Ga$_{3}$Al$_{2}$N$_{2}$As$_{3}$ (R3m) by MACE-MPA-0 (machine-learned potential) -> frequency of the lowest Γ-point optical mode (negative values denote imaginary frequencies) 43.19 cm⁻¹